Calculations on yttrium diffusion by exchange with a vacancy in RuSi [Pm3̄m, No. 221] (on Ru's site, paired with a vacancy of Ru, rich limits set by the pure elements or spontaneous vacancies, ignoring other compounds) with optB86b-vdW on r²SCAN geometries (remark: the same calculation in r2SCAN missed its lab check; may not be converged with the cell's size; an upper bound; diffusion in real samples may be far faster) yield an activation energy of diffusion with equilibrium vacancies (Ru-rich) of 3.93 eV and an activation energy of diffusion with equilibrium vacancies (Si-rich) of 3.33 eV.

With r²SCAN, we obtain for Sn migration by the vacancy mechanism in ZrC [Fm-3m] (on C's site, paired with a vacancy of C, rich limits set by the pure elements or spontaneous vacancies, ignoring other compounds) (remark: this method missed its lab check; diffusion in real samples may be far faster) an activation energy of diffusion with equilibrium vacancies (Zr-rich) of 3.00 eV and an activation energy of diffusion with equilibrium vacancies (C-rich) of 4.15 eV.

With RPBE on r²SCAN geometries, we obtain for nickel diffusion by exchange with a vacancy in RhSi [Pnma, No. 62] (on Si's site, paired with a vacancy of Si, axes b < a < c, rich limits set by the pure elements or spontaneous vacancies, ignoring other compounds) (remark: the same calculation in r2SCAN missed its lab check; diffusion in real samples may be far faster) an activation energy of diffusion with equilibrium vacancies (Rh-rich) of 1.44 eV and an activation energy of diffusion with equilibrium vacancies (Si-rich) of 3.02 eV.

With RPBE on r²SCAN geometries, we obtain for scandium diffusion by exchange with a vacancy in ZrN [Fm3̄m, No. 225] (on Zr's site, paired with a vacancy of Zr, rich limits set by the pure elements or spontaneous vacancies, ignoring other compounds) (remark: the same calculation in r2SCAN missed its lab check; diffusion in real samples may be far faster) an activation energy of diffusion with equilibrium vacancies (Zr-rich) of 6.10 eV and an activation energy of diffusion with equilibrium vacancies (N-rich) of 4.13 eV.

Calculations on chromium diffusion by exchange with a vacancy in NiSi₂ [Fm3̄m, No. 225] (on Ni's site, paired with a vacancy of Ni, rich limits set by the pure elements or spontaneous vacancies, ignoring other compounds) with RPBE on r²SCAN geometries (remark: the same calculation in r2SCAN missed its lab check; diffusion in real samples may be far faster) yield an activation energy of diffusion with equilibrium vacancies (Ni-rich) of 5.15 eV and an activation energy of diffusion with equilibrium vacancies (Si-rich) of 4.21 eV.

With optB86b-vdW on r²SCAN geometries, we obtain for nickel diffusion by exchange with a vacancy in TaN [P6̄2m, No. 189] (on Ta's site, paired with a vacancy of Ta, rich limits set by the pure elements or spontaneous vacancies, ignoring other compounds) (remark: the same calculation in r2SCAN missed its lab check; may not be converged with the cell's size; diffusion in real samples may be far faster) an activation energy of diffusion with equilibrium vacancies (Ta-rich) of 6.18 eV and an activation energy of diffusion with equilibrium vacancies (N-rich) of 3.49 eV.

With optB86b-vdW on r²SCAN geometries, we obtain for diffusion of titanium-site zirconium via titanium vacancies in Ti₂CN [I4₁/amd, No. 141] (an ordered alloy) (remark: the same calculation in r2SCAN missed its lab check; diffusion in real samples may be far faster) an activation energy of diffusion with equilibrium vacancies (against bulk Ti) of 10.33 eV.

With optB86b-vdW on r²SCAN geometries, we obtain for Zn migration by the vacancy mechanism in Os [P63/mmc] (on Os's site, paired with a vacancy of Os) (remark: the same calculation in r2SCAN missed its lab check on differences between solutes) an activation energy of diffusion with equilibrium vacancies of 5.80 eV and an activation energy of diffusion at a fixed vacancy concentration of 2.50 eV.

Calculations on rhenium diffusion by exchange with a vacancy in OsAl [Pm3̄m, No. 221] (on Al's site, paired with a vacancy of Al, rich limits set by the pure elements or spontaneous vacancies, ignoring other compounds) with PBEsol on r²SCAN geometries (remark: the same calculation in r2SCAN missed its lab check; diffusion in real samples may be far faster) yield an activation energy of diffusion with equilibrium vacancies (Os-rich) of 7.30 eV and an activation energy of diffusion with equilibrium vacancies (Al-rich) of 8.00 eV.

With RPBE on r²SCAN geometries, we obtain for Cd migration by the vacancy mechanism in TiAlN2 [I41/amd] (an ordered alloy, on N's site, paired with a vacancy of N) (remark: the same calculation in r2SCAN missed its lab check; diffusion in real samples may be far faster) an activation energy of diffusion with equilibrium vacancies (against N2) of 5.11 eV.

Calculations on rhenium diffusion by exchange with a vacancy in ZrSi₂ [Cmcm, No. 63] (on Zr's site, paired with a vacancy of Zr, axes c < a < b, rich limits set by the pure elements or spontaneous vacancies, ignoring other compounds) with RPBE on r²SCAN geometries (remark: the same calculation in r2SCAN missed its lab check; an upper bound; diffusion in real samples may be far faster) yield an activation energy of diffusion with equilibrium vacancies (Zr-rich) of 6.50 eV and an activation energy of diffusion with equilibrium vacancies (Si-rich) of 4.84 eV.

With PBEsol on r²SCAN geometries, we obtain for sodium diffusion by exchange with a vacancy in Ta₂C [P3̄m1, No. 164] (on Ta's site, paired with a vacancy of Ta, rich limits set by the pure elements or spontaneous vacancies, ignoring other compounds) (remark: the same calculation in r2SCAN missed its lab check; diffusion in real samples may be far faster) an activation energy of diffusion with equilibrium vacancies (Ta-rich) of 8.35 eV and an activation energy of diffusion with equilibrium vacancies (C-rich) of 7.35 eV.